DFT results

Task: estimate the HSE03 result for Sr2PbBaHF7 in Pm.
Answer: theoretical VBM–CBM gap 4.84 eV

Q: What does rev-vdW-DF2 give for a freestanding sheet of In2TeSe in Cm (2 ML)?
A: The m_e* is 0.13 m₀.

Q: What does DFT-LDA give for Cu3Au-type ScIr3?
A: The density of states within about 0.2 eV of the Fermi energy is 1.012 states/eV per atom and the mean magnitude of the group velocity on the Fermi surface is 4.082 10⁵ m/s.

Task: estimate the CHGNet 0.3.0+D3(BJ) (machine-learned potential) result for ZrWO5 in Cc.
Answer: G_VRH 45.25 GPa, Young's modulus (Voigt–Reuss–Hill average) 115.2 GPa, ν_VRH 0.273, aggregate compressional wave velocity V_P 4.673 km/s, aggregate shear-wave velocity V_S 2.613 km/s and elastic-constant Debye temperature T_D 371.1 K

Q: What does r²SCAN give for V_{Ga}⁰ in AlGa2N3 in Imm2 (30-atom host supercell)?
A: The mean outward displacement of first-shell atoms from the defect site is 0.185 Å and the largest displacement magnitude among host-lattice atoms is 0.193 Å.

Q: What does GGA-PBE give for the (010) face of MgYRu in Cmcm (9.1 Å thick)?
A: The density of states within about 0.2 eV of the Fermi energy is 1.020 states/eV per atom.

Task: estimate the r2SCAN+rVV10 result for Cs2SiCl2F4 in I4/mmm.
Answer: m_e* 0.50 m₀

Q: What does HSE give for As substituting for S (site 4 of 5) in Hf2ZrS5Se in P3m1 (1 in 20)?
A: The theoretical widest band gap in the vicinity of the Fermi level is 0.421 eV and the theoretical energy gap between occupied and unoccupied states is 0.000 eV.

Task: estimate the r²SCAN result for the (110) face of FeCoPtNi in P4mm (7.3 Å thick).
Answer: WF 4.86 eV

Q: What does PBE+U give for Cu_{Zn} (site 7 of 7) in MgZn7O8 in Pm (7.14% Cu-doped)?
A: The total magnetization of the cell is 1 Bohr magnetons and the maximum local spin moment is 0.789 Bohr magnetons.

Q: What does GGA-PBE give for PdSe2 in Pa-3?
A: The density of states within about 0.4 eV of the Fermi energy is 0.590 states/eV per atom.

Task: estimate the r2SCAN+D3(BJ) result for a sheet of B4N3P in R-3m (5 layers).
Answer: theoretical smallest direct gap 3.312 eV